With transition-state theory on optB88-vdW//r2SCAN+rVV10, we obtain for butanethiol adsorbed on α-cristobalite SiO2(101) with 4.9 Cl per nm² (1.63 nm² cell) (remark: not checked against measurements) a log10 of the rate constant of molecular desorption in s⁻¹ (150 °C) of 11.4 and a log10 of the rate constant of molecular desorption in s⁻¹ (250 °C) of 12.5.
With transition-state theory on r2SCAN+rVV10, we obtain for (1-ethyl-1,4-cyclohexadiene)(ethylbenzene)ruthenium adsorbed on a full inhibitor layer of acetylacetone (enol) (bound by Hacac → C5H7O2* + ½ H2; 3.4 per nm²) on bare TiN(100) (1.78 nm² cell) (remark: not checked against measurements; with estimated vibrations) a log10 of the rate constant of molecular desorption in s⁻¹ (150 °C) of 12.1.
With transition-state theory on optB88-vdW//r2SCAN+rVV10, we obtain for (cyclopentadienyl)tris(dimethylamido)hafnium adsorbed on a full inhibitor layer of hexafluoroacetylacetone (enol) (bound by Hhfac + NH2* → C5HO2F6* + NH3; 1.7 per nm²) on amorphous Si3N4 with 4.3 NH2 and 4.3 NH per nm² (1.16 nm² cell) (remark: not checked against measurements; one patch of a glass that a learned potential made; the slab has a lower form; with estimated vibrations) a log10 of the rate constant of molecular desorption in s⁻¹ (150 °C) of 9.4, a log10 of the rate constant of molecular desorption in s⁻¹ (250 °C) of 11.3 and a log10 of the rate constant of molecular desorption in s⁻¹ (350 °C) of 12.5.
Calculations on SiHCl3 adsorbed on amorphous Si2N2O with 1.7 NH2, 3.4 OH and 3.4 NH per nm² (1.18 nm² cell) with transition-state theory on optB88-vdW//r2SCAN+rVV10 (remark: not checked against measurements; includes a surface proton's move; one patch of a glass that a learned potential made; the slab has a lower form) yield a log10 of the rate constant of molecular desorption in s⁻¹ (150 °C) of 12.4.
Calculations on tricarbonyl(trimethylenemethane)ruthenium adsorbed on a full inhibitor layer of acetylacetone (enol) (bound by Hacac → C5H7O2* + ½ H2; 3.3 per nm²), less one molecule per cell, on pristine Mo(110) (1.54 nm² cell) with transition-state theory on rev-vdW-DF2//r2SCAN+rVV10 (remark: not checked against measurements; it binds more strongly between the inhibitors; rates may be too high at low temperature; with estimated vibrations) yield a log10 of the rate constant of molecular desorption in s⁻¹ (150 °C) of 12.4.
Calculations on Mo(CO)6 adsorbed on a full inhibitor layer of iodoethane (bound by EtI + H* → C2H5* + HI; 4.5 per nm²), less one molecule per cell, on amorphous Al₂O₃ surface with an OH density of 7.2 nm⁻² (1.11 nm² cell) with transition-state theory on rev-vdW-DF2//r2SCAN+rVV10 (remark: not checked against measurements; one patch of a glass that a learned potential made; the slab has a lower form; with estimated vibrations) yield a log10 of the rate constant of molecular desorption in s⁻¹ (150 °C) of 12.2.
Calculations on tetrakis(dimethylamido)hafnium adsorbed on a full inhibitor layer of bis(dimethylamino)dimethylsilane (bound by SiMe2(NMe2)2 → SiC6H17N2* + ½ H2; 1.9 per nm²) on bare Ru(0001) (1.57 nm² cell) with transition-state theory on optB88-vdW//r2SCAN+rVV10 (remark: not checked against measurements; with estimated vibrations) yield a log10 of the rate constant of molecular desorption in s⁻¹ (150 °C) of 9.9, a log10 of the rate constant of molecular desorption in s⁻¹ (250 °C) of 11.7 and a log10 of the rate constant of molecular desorption in s⁻¹ (350 °C) of 12.9.
Calculations on a full inhibitor layer of diethyl disulfide (bound by Et2S2 → Et2S2*) on amorphous HfO₂ surface with an OH density of 6.7 nm⁻² (1.19 nm² cell, 0.8 molecules per nm²) with transition-state theory on optB88-vdW//r2SCAN+rVV10 (remark: r2SCAN+rVV10 missed its lab check on layers' densities and losses; one more molecule would fit; one patch of a glass that a learned potential made; this layer may not form) yield a log10 of the rate constant of molecular desorption in s⁻¹ (150 °C) of 2.4, a log10 of the rate constant of molecular desorption in s⁻¹ (250 °C) of 5.3, a log10 of the rate constant of molecular desorption in s⁻¹ (350 °C) of 7.2 and a log10 of the rate constant of molecular desorption in s⁻¹ (450 °C) of 8.5.
With transition-state theory on r2SCAN+rVV10, we obtain for tetrakis(dimethylamido)hafnium adsorbed on a full inhibitor layer of butylphosphonic acid (bound by BuPO3H2 → PC4H10O3* + ½ H2; 5.4 per nm²), less one molecule per cell, on pristine W(110) (1.48 nm² cell) (remark: not checked against measurements; the reference layer relaxed to a lower form; with estimated vibrations) a log10 of the rate constant of molecular desorption in s⁻¹ (150 °C) of 11.8.
Calculations on dicarbonyl(cyclopentadienyl)(ethyl)ruthenium adsorbed on Si(100)-(2×1), with one H on each dimer atom (1.18 nm² cell) with transition-state theory on optB88-vdW//r2SCAN+rVV10 (remark: not checked against measurements) yield a log10 of the rate constant of molecular desorption in s⁻¹ (150 °C) of 10.6, a log10 of the rate constant of molecular desorption in s⁻¹ (250 °C) of 12.0 and a log10 of the rate constant of molecular desorption in s⁻¹ (350 °C) of 12.8.
With transition-state theory on r2SCAN+rVV10, we obtain for tetrakis(dimethylamido)hafnium adsorbed on a full inhibitor layer of butanethiol (bound by BuSH → C4H9S* + ½ H2; 6.1 per nm²), less one molecule per cell, on bare Cu(111) (1.48 nm² cell) (remark: not checked against measurements; with estimated vibrations) a log10 of the rate constant of molecular desorption in s⁻¹ (150 °C) of 12.1.